DFT results

We ran transition-state theory on rev-vdW-DF2//r2SCAN+rVV10 on the reaction O-H* + MoF6 → O-MoF5* + HF at a full inhibitor layer of (dimethylamino)trimethylsilane (bound by SiMe3(NMe2) + H* → SiC3H9* + C2H7N; 2.8 per nm²), less one molecule per cell, on a-SiO2 with a surface OH coverage of 4.1 per nm² (1.45 nm² periodic slab, gas held at 10 Pa) (remark: not checked against measurements; one patch of a glass that a learned potential made; the slab has a lower form; with estimated vibrations) and found that its Arrhenius activation energy of the reaction from the adsorbed state at 400 °C is 0.98 eV, its log10 of the forward rate constant from the adsorbed state (s⁻¹) at 400 °C is 3.9, its base-10 logarithm of the reverse rate coefficient in s⁻¹ at 400 °C is 6.9 and its log10 of the reaction probability per impingement at T = 400 °C is -10.1.